First-principles data

Formula	Case	Functional	Remark	Sn–O interatomic distance for the new bond in the product structure [Å]
amorphous SiO2 with 4.1 OH per nm²	reaction O-H* + O-SnI3* → (O)2SnI2* + HI (later ligand exchange; following O-H* + SnI4 → O-SnI3* + HI; the grafted Sn is bonded to one O of the surface), 1.45 nm² cell	r2SCAN+rVV10	one patch of a glass that a learned potential made	1.99